formula & symmetry & system & functional & result \\
\hline
potassium niobium oxide (KNbO$_2$) & P6$_3$/mmc & - & hybrid DFT (HSE06) & theoretical minimum direct band gap 2.27 eV; theoretical energy gap including spin-orbit interaction 1.83 eV \\
NaCd$_{26}$Se$_{26}$I & F$\bar{4}$3m & - & HSEsol & formation energy -0.73 eV atom⁻¹ \\
barium selenide (Ba$_{19}$Se$_{21}$) & P$\bar{1}$ & - & r2SCAN+rVV10 & Young's modulus (Y) 52 GPa \\
ScTiRh2SbTe & P-4m2 & - & DFT (r2SCAN) & volume 19.8 A^3/atom \\
praseodymium osmium iodide (Pr$_2$Os$_2$I) & P6$_3$/mmc & (0001) surface & r2SCAN+rVV10 & WF 3.61 eV \\
intermetallic Mo$_2$NiRu(001) surface & I4/mmm & spin polarisation off & DFT (r2SCAN) & surface energy γ 3.05 J m-2 \\
sodium lithium molybdenum selenide (NaLi$_3$Mo$_6$Se$_8$) & R$\bar{3}$ & - & hybrid DFT (HSE06) & theoretical minimum direct band gap 2.10 eV; theoretical energy gap including spin-orbit interaction 2.03 eV \\
PdSiSe$_3$(001) surface & Pnnm & slab: large & the study of adsorption in HSE06 (starting from r2SCAN+rVV10's structures) & ΔE$_{ads}$(CO) at the HSE06 level -0.57 eV \\
ReRh & Pmma & - & DFT (PBEsol) & magnetic moment per atom 0.00 μB/atom \\
intermetallic Li$_2$MgNi(210) surface & F$\bar{4}$3m & spin polarisation off & DFT (r2SCAN) & surface energy γ 0.85 J m-2 \\
Ca$_7$La$_{16}$BeSn$_8$O$_{48}$ & P1 & - & DFT (r2SCAN) & calculated density 6.14 g/cm^3; formation energy with respect to competing phases 48 meV per atom; cohesive energy per atom 6.11 eV atom⁻¹ \\
Ca2Bi2O7 & P3121 & - & G0W0 with spin-orbit coupling & theoretical energy band gap 2.02 eV \\